Calculated properties

Compound  Symmetry  Theory  Formation energy per atom [eV atom⁻¹]
intermetallic La3ScNi3Pt  Pmm2  r2SCAN  -0.51